Formula & Symmetry & Method & Remark & Result \\
\hline
Σ21 (541)[-111] symmetric tilt grain boundary in CsCl-type NiAl & - & r²SCAN & - & shortest Al-Al contact 2.62 Å; d$_{min}$(Al-Ni) 2.30 Å; shortest Ni-Ni contact 2.51 Å \\
Al1 Pt2 & Pnma & rev-vdW-DF2 & - & shortest Al-Al interatomic distance 3.346 Å; shortest Al-Pt interatomic distance 2.554 Å; shortest Pt-Pt interatomic distance 2.798 Å \\
Σ3 (110)/(114)[1$\bar{1}$0] asymmetric tilt GB in RhAl with the CsCl structure & - & r²SCAN & - & shortest Al-Al contact 2.75 Å; d$_{min}$(Al-Rh) 2.43 Å; shortest Rh-Rh contact 2.86 Å \\
Σ19 (532)[-111] symmetric tilt grain boundary in CsCl-type IrAl & - & r²SCAN & - & shortest Al-Al contact 2.63 Å; d$_{min}$(Al-Ir) 2.43 Å; shortest Ir-Ir contact 2.68 Å \\
the Σ39 (752)[-111] symmetric tilt grain boundary in fcc Al & - & r²SCAN & - & shortest Al-Al contact 2.55 Å \\
C15 ScAl$_{2}$ & - & rev-vdW-DF2 & - & shortest Al-Al interatomic distance 2.672 Å; shortest Al-Sc interatomic distance 3.133 Å; shortest Sc-Sc interatomic distance 3.273 Å \\
the (102)[010] symmetric tilt grain boundary in θ-CuAl2 & - & r²SCAN & may include another fault beside the boundary & shortest Al-Al contact 2.63 Å; d$_{min}$(Al-Cu) 2.42 Å; shortest Cu-Cu contact 2.40 Å \\
Σ57 (227)[1-10] symmetric tilt grain boundary in CsCl-type RuAl & - & r²SCAN & - & shortest Al-Al contact 2.63 Å; d$_{min}$(Al-Ru) 2.36 Å; shortest Ru-Ru contact 2.52 Å \\
C14 HfAl2 & P63/mmc & rev-vdW-DF2 & - & shortest Al-Al interatomic distance 2.551 Å; shortest Al-Hf interatomic distance 3.072 Å; shortest Hf-Hf interatomic distance 3.220 Å \\
the Σ3 (110) twist grain boundary in L12 Al3Sc & - & r²SCAN & - & shortest Al-Al contact 2.63 Å; d$_{min}$(Al-Sc) 2.71 Å; shortest Sc-Sc contact 3.09 Å \\
CrB-type HfAl & - & rev-vdW-DF2 & - & shortest Al-Al interatomic distance 2.628 Å; shortest Al-Hf interatomic distance 2.868 Å; shortest Hf-Hf interatomic distance 3.242 Å \\
Al3 Hf4 & P6/mmm & rev-vdW-DF2 & - & shortest Al-Al interatomic distance 2.668 Å; shortest Al-Hf interatomic distance 3.012 Å; shortest Hf-Hf interatomic distance 2.596 Å \\
Al3 Pd5 & Pbam & rev-vdW-DF2 & - & shortest Al-Al interatomic distance 3.120 Å; shortest Al-Pd interatomic distance 2.510 Å; shortest Pd-Pd interatomic distance 2.729 Å \\